At the PBE+D3+SOC level, ordered Cd0.5Zn0.5S [#156] (at 6 GPa) shows a calculated band gap of 1.79 eV.